Computed values

With HSE06, we obtain for MoTl3F6 (No. 12) (wavelength: 193) a 193 nm refractive index calculated with the HSE06 hybrid functional of 1.98 and a Δn at 193 nm (HSE06 bands) of 0.567.

Calculations on CrMg2H6 (No. 15) (wavelength: 193) with HSE06 yield a 193 nm refractive index calculated with the HSE06 hybrid functional of 2.43 and a Δn at 193 nm (HSE06 bands) of 0.324.

With HSE06, we obtain for trirutile-type Ta2MgO6 (wavelength: 193) a 193 nm refractive index calculated with the HSE06 hybrid functional of 2.59 and a Δn at 193 nm (HSE06 bands) of 0.396.

Calculations on Bi2O2S (No. 58) (wavelength: 193) with HSE06 yield a 193 nm refractive index calculated with the HSE06 hybrid functional of 1.80 and a Δn at 193 nm (HSE06 bands) of 0.421.

With HSE06, we obtain for Tl3MoNF5 (P1) (wavelength: 193) a 193 nm refractive index calculated with the HSE06 hybrid functional of 2.09 and a Δn at 193 nm (HSE06 bands) of 0.357.

Calculations on spinel Rh2MgO4 (wavelength: 193) with HSE06 yield a 193 nm refractive index calculated with the HSE06 hybrid functional of 2.64 and a Δn at 193 nm (HSE06 bands) of 0.000.

With HSE06, we obtain for MoO3 (No. 33) (wavelength: 193) a 193 nm refractive index calculated with the HSE06 hybrid functional of 1.77 and a Δn at 193 nm (HSE06 bands) of 0.904.

Calculations on CuIrHf2Ge2 (No. 122) (wavelength: 193) with HSE06 yield a 193 nm refractive index calculated with the HSE06 hybrid functional of 2.12 and a Δn at 193 nm (HSE06 bands) of 0.081.

With HSE06, we obtain for BiTeF (P4/nmm) (wavelength: 193) a 193 nm refractive index calculated with the HSE06 hybrid functional of 1.11 and a Δn at 193 nm (HSE06 bands) of 0.528.

With HSE06, we obtain for Mn3NbO8 (P2) (wavelength: 193) a 193 nm refractive index calculated with the HSE06 hybrid functional of 2.10 and a Δn at 193 nm (HSE06 bands) of 0.294.

Calculations on AgNaF4 (No. 140) (wavelength: 193) with HSE06 yield a 193 nm refractive index calculated with the HSE06 hybrid functional of 1.19 and a Δn at 193 nm (HSE06 bands) of 0.392.

Calculations on FeCrWO6 (P312) (wavelength: 193) with HSE06 yield a 193 nm refractive index calculated with the HSE06 hybrid functional of 2.06 and a Δn at 193 nm (HSE06 bands) of 0.105.